First-principles data

α-cristobalite SiO2(101) with 4.9 Q³ silanols/nm², C atom (in C4H12N2Si; bonded to 3 H and N; one of 3 alike) of the adsorbed product of the step O-SiH(NMe2)2* + H → O-SiH(NMe2)(NMeCH2)* + H2 (earlier: SiH(NMe2)3 binds at O-H and loses NMe2 as HNMe2), surface coverage 0.61 nm⁻²; PBEsol ΔSCF on r2SCAN+rVV10 geometries (remark: its lab check passed, but had no case like this; the product may have lower forms); core-level C 1s binding energy (from the vacuum level of the adsorbate-free surface, calibrated to one measured line) 291.22 eV
hydroxylated monoclinic HfO2(-111), with 2.3 terminal OH and 2.3 bridging OH per nm², C atom (bonded to 2 H, N and C; one of 4 alike) of intact adsorbed Hf(NEtMe)4, coverage 0.76 per nm²; PBEsol ΔSCF on r2SCAN+rVV10 geometries (remark: its lab check passed, but had no case like this); core-level C 1s binding energy (from the vacuum level of the adsorbate-free surface, calibrated to one measured line) 290.26 eV